Simulation summary

With r2SCAN+rVV10, we obtain for tetragonal La2Te (I4/mmm, No. 139) a density of 7.07 g/cm³, an energy above competing phases of -8 meV/atom, a cohesive energy of 4.89 eV/atom and a states at Fermi level of 0.88 per eV per atom. With Eliashberg theory (on r2SCAN's linear response, with PBEsol's spin-orbit correction), we obtain for tetragonal NaMg4Sn2 (P42/mnm, No. 136) a product of λ and the phonons' mean square energy in r2SCAN, with any correction for spin-orbit coupling of 90 meV² and a logarithmic mean energy of the phonons that couple in r2SCAN, with any correction for spin-orbit coupling of 8.9 meV. In experiments on Fe2C (ε), the saturation moment per atom is 1.15 μB. Calculations on Fe2C (Pnnm) with OFR2 yield a largest atomic moment of 1.67 μB, a magnetisation of 1.42 T, a size of the spin polarisation at Fermi level of 59 % and a lead of parallel spins over the best other order of 76 meV per magnetic atom. Calculations on the (001) surface of Y3AsSe2 (Immm) with r²SCAN yield a work function of 2.5 eV.